First-principles data

At the rev-vdW-DF2 level, Zr3TiSe2Te6 in P2/m, No. 10 shows a formation energy per atom of -0.96 eV per atom.
According to HSE06 hybrid DFT, Pd2CuGa in P4/mmm, No. 123 has a formation energy per atom of -0.63 eV per atom.
At the DFT-LDA level, BaAuCu2 in R-3m, No. 166 (remark: doubtful: it includes the strain energy of another functional's geometry) shows a formation energy per atom of -0.20 eV per atom.
According to vdW-DF2, KCuH3 in I4/mmm, No. 139 has a formation energy per atom of -0.20 eV per atom.
At the GGA-PBEsol level, Pu4BiP3 in Pm-3m, No. 221 shows a formation energy per atom of -0.93 eV per atom.
At the PET-OMat-S (machine-learned potential) level, Nb8Co3Cu in C222, No. 21 shows a formation energy per atom of -0.09 eV per atom.
At the GGA-PBEsol level, Cd3Hg5S7Se in P3m1, No. 156 shows a formation energy per atom of -0.34 eV per atom.
At the GGA-PBEsol level, Sc2PtAl4Pb2 in I4/mmm, No. 139 shows a formation energy per atom of -0.51 eV per atom.
According to HSE06 hybrid DFT, CaSnCd2O4 in P1, No. 1 (remark: doubtful: it includes the strain energy of another functional's geometry) has a formation energy per atom of -1.53 eV per atom.
At the r²SCAN+D3(BJ) level, SnTeSe4 in C2/m, No. 12 shows a formation energy per atom of -0.21 eV per atom.
At the r2SCAN meta-GGA level, ordered InSb0.5As0.5 in P-4m2, No. 115 shows a formation energy per atom of -0.29 eV per atom.
According to AM05, CuCr5Se8 in F-43m, No. 216 (remark: doubtful: it includes the strain energy of another functional's geometry) has a formation energy per atom of -0.38 eV per atom.
At the HSE06 hybrid DFT level, SnCl2F in I4/mmm, No. 139 shows a formation energy per atom of -1.43 eV per atom.
According to BEEF-vdW, SnBiAs2 in R3m has a formation energy per atom of 0.06 eV per atom.
According to GGA-PBEsol, Ag2CdSiSTe3 in P1 (P1 order with 50% unlike pairs) has a formation energy per atom of -0.18 eV per atom.
According to r2SCAN meta-GGA, Zn4HfGeO8 in C2/m has a formation energy per atom of -2.13 eV per atom.